Calculated properties

α-ditantalum carbide, +1.6% biaxial strain parallel to (112̄0), zero out-of-plane strain / DFT-r2SCAN / density of states within about 0.2 eV of the Fermi level 0.238 states/eV per atom / mean in-plane stress, positive in tension 9.698 GPa
trigonal GeSc₄STe₆ (space group P3̄m1, trigonal) / DFT-HSE06 / computed smallest direct gap 1.312 eV
B4N2PAs (space group Pmm2) / DFT-HSE06 (remark: doubtful) / hole mass (harmonic mean over directions) 0.284 m_e
rhombohedral AlFeBiLaO₆ (space group R3, rhombohedral) / DFT-r2SCAN (remark: not the ground state) / density 7.541 g/cm³ / mean distance to the nearest neighbour 2.018 Å / lattice constant a 5.501 Å / lattice constant c 13.28 Å / mean distance from the Fe site to its 6 nearest neighbours 2.021 Å
orthorhombic ZnCs₂Si (space group Cmcm, orthorhombic) / HISS / elastic Debye temperature 102.8 K
monoclinic PtPdLa₄Si₆ (space group C2, monoclinic) / DFT-HSE06 / volume 21.6 Å³/atom
Cs2BaCd2Se4 (space group C2/m) / DFT-r2SCAN / static permittivity 9.8
monoclinic Ga₃SeS (space group P2/m, monoclinic) / DFT-HSE06 / lowest optical phonon at the zone centre (negative if imaginary) 43.29 cm⁻¹
hexagonal SnCuNi₂ (space group P6₃/mmc, hexagonal) / DFT-HSE06 / energy of formation -0.02 eV/atom
rhombohedral Pb₅S₂Se₂Te (space group R3m, rhombohedral) / DFT-HSE06 / energy of formation -0.55 eV/atom
Cs2AlF5 (space group P4/mmm) / DFT-PBEsol / bulk modulus 27 GPa
orthorhombic Ga₆PtRhLa₂ (space group Amm2, orthorhombic) / HISS / computed band gap 0.00 eV
K2Te (space group Fm-3m) / DFT-r2SCAN (remark: without LO-TO splitting) / top optical phonon 113 cm-1
hexagonal close-packed titanium, uniaxial strain ∥ [112̄0]: -0.5% / DFT (LDA) / lowest optical phonon at the zone centre (negative if imaginary) 99.51 cm⁻¹
TaAl5 (space group Cm) / DFT-PBEsol / electron-phonon coupling constant λ 0.388 / electrons' mean free path at 300 K 9.746 nm
rhombohedral Al₂GaBP₄ (space group R3m, rhombohedral), +1.2% isotropic strain within the (0001) plane / M05-2X / computed band gap 3.92 eV